formula	space group	system	method	remark	E_form [eV]
WPtS₃Te	P3m1, no. 156	neutral interstitial platinum (Ptᵢ), 24 atoms per supercell, pure elements as reference	rev-vdW-DF2	-	0.36
Mo₄SSe₄Te₃	P3m1, no. 156	neutral antisite selenium on the tellurium sublattice (Se_Te) (site 1 of 3), 48 atoms per supercell, pure elements as reference	MACE-MPA-0+D3(BJ) (machine-learned potential)	-	-0.81
gallium telluride	-	neutral antisite tellurium on the gallium sublattice (Te_Ga) (site 2 of 3) in a sheet, supercell size: 36 atoms, chemical potential limit: Te-rich	PET-OMat-S (machine-learned potential)	-	1.11
NiCu3Al4	Pmmm	neutral Cu vacancy (14-fold site), 32-atom cell, from the pure elements	RPBE	doubtful: it includes the strain energy of another functional's geometry	0.01
wurtzite cadmium selenide	P6₃mc, no. 186	neutral selenium vacancy defect (Vac_Se), supercell size: 36 atoms, chemical potential limit: Cd-rich	LAK	doubtful: it includes the strain energy of another functional's geometry	1.04
InAlO₃	R32, no. 155	neutral interstitial oxygen (Oᵢ), 40 atoms per supercell, pure elements as reference	SevenNet-l3i5 (machine-learned potential)	-	1.77
W4MoC5	Cm	neutral C vacancy (site 5 of 5), 30-atom cell, from the pure elements	PET-MAD-S 1.6 (machine-learned potential)	-	2.14
zinc metasilicate	C2/m, no. 12	neutral silicon vacancy defect (Vac_Si), 30 atoms per supercell, pure elements as reference	PBEsol	doubtful: it includes the strain energy of another functional's geometry	13.54
zinc-blende indium arsenide	-	neutral antisite indium on the arsenic sublattice (In_As), supercell size: 32 atoms, chemical potential limit: In-rich	SevenNet-0+D3(BJ) (machine-learned potential)	-	0.92
Cd₃Hg₂S₅	R3m, no. 160	neutral cadmium vacancy defect (Vac_Cd) (site 3 of 3), 30 atoms per supercell, pure elements as reference	LDA	doubtful: it includes the strain energy of another functional's geometry	3.85
In5GaN6	P3m1	neutral Ga interstitial, 36-atom cell, from the pure elements	MACE-MPA-0 (machine-learned potential)	-	2.60
Nb₄BCP₂	P3̄m1, no. 164	neutral carbon vacancy defect (Vac_C), 32 atoms per supercell, pure elements as reference	PBE	doubtful: it includes the strain energy of another functional's geometry	1.83
MgO	P42/mnm	neutral Mg vacancy, 32-atom cell, Mg-rich	MACE-MPA-0 (machine-learned potential)	-	7.42
ZrTi₄N₅	C2/m, no. 12	neutral titanium vacancy defect (Vac_Ti) (site 2 of 2), 30 atoms per supercell, pure elements as reference	revTPSS	doubtful: it includes the strain energy of another functional's geometry	3.52
SnSiC₂	P3m1, no. 156	neutral tin vacancy defect (Vac_Sn) (site 3 of 3), 36 atoms per supercell, pure elements as reference	PBE	doubtful: it includes the strain energy of another functional's geometry	4.83
Ga₃AlAs₄	P3m1, no. 156	neutral antisite aluminum on the gallium sublattice (Al_Ga) (site 2 of 3), 32 atoms per supercell, pure elements as reference	PET-OMat-S (machine-learned potential)	-	-0.29
aluminum antimonide	I4̄m2, no. 119	neutral aluminum vacancy defect (Vac_Al), biaxially strained by +1.6% in the (001) plane, supercell of 54 atoms, aluminum-rich	PBE	doubtful: it includes the strain energy of another functional's geometry	2.25
YLuTa₂O₈	C2, no. 5	neutral interstitial lutetium (Luᵢ), 24 atoms per supercell, pure elements as reference	r2SCAN	-	3.71
Hg3Li	P63/mmc	neutral Hg vacancy, 24-atom cell, Li-rich	r2SCAN+SOC	doubtful: it includes the strain energy of another functional's geometry	0.31
Ga₈Te₃Se₃S₂	P3m1, no. 156	neutral gallium vacancy defect (Vac_Ga) (site 2 of 8), 48 atoms per supercell, pure elements as reference	PET-OMat-S+D3(BJ) (machine-learned potential)	-	1.62
Bi₃Te₂Se	P3m1, no. 156	neutral selenium vacancy defect (Vac_Se) (site 2 of 2), 36 atoms per supercell, pure elements as reference	r2SCAN+rVV10	doubtful: it includes the strain energy of another functional's geometry	2.01
Ni₄SiGe₃	Pm, no. 6	neutral silicon vacancy defect (Vac_Si), 32 atoms per supercell, pure elements as reference	PBEsol	-	2.38
NbW₂MoS₈	P3m1, no. 156	neutral antisite niobium on the tungsten sublattice (Nb_W) (site 1 of 2), 36 atoms per supercell, pure elements as reference	PBE+D3(BJ)	-	-0.66
CuAl₃	P4/mmm, no. 123	neutral aluminum vacancy defect (Vac_Al) (next to 8 Al and 4 Cu), supercell size: 32 atoms, chemical potential limit: Cu-rich	LDA	doubtful: it includes the strain energy of another functional's geometry	1.35
NbWO₄	P6̄m2, no. 187	neutral niobium vacancy defect (Vac_Nb), 24 atoms per supercell, pure elements as reference	BLYP	doubtful: it includes the strain energy of another functional's geometry	2.02
Ta2TiMoS8	Pmm2	neutral Mo-on-Ta antisite (site 2 of 2), 24-atom cell, from the pure elements	LDA	doubtful: it includes the strain energy of another functional's geometry	0.55
SnGe2	P3m1	neutral Ge vacancy (next to 1 Ge and 3 Sn), 24-atom cell, Ge-rich	PBE	-	1.56
TiNbSi₄	F222, no. 22	neutral titanium vacancy defect (Vac_Ti), 36 atoms per supercell, pure elements as reference	MACE-MPA-0 (machine-learned potential)	-	3.63
Sn₄Si₃GeO₁₆	Imm2, no. 44	neutral tin vacancy defect (Vac_Sn) (site 3 of 4), 24 atoms per supercell, pure elements as reference	MACE-MPA-0 (machine-learned potential)	-	10.60
rock-salt hafnium nitride	Fm3̄m, no. 225	neutral interstitial nitrogen (Nᵢ), supercell size: 32 atoms, chemical potential limit: Hf-rich	LDA	doubtful: it includes the strain energy of another functional's geometry	6.85
Ti₄PtNi₃Si₄	Pm, no. 6	neutral silicon vacancy defect (Vac_Si) (site 1 of 4), 24 atoms per supercell, pure elements as reference	r2SCAN+rVV10	doubtful: it includes the strain energy of another functional's geometry	4.11
GaAl₆As₅Sb₂	Cm, no. 8	neutral copper at an interstitial site (Cuᵢ), 42 atoms per supercell, pure elements as reference	PBEsol	-	1.42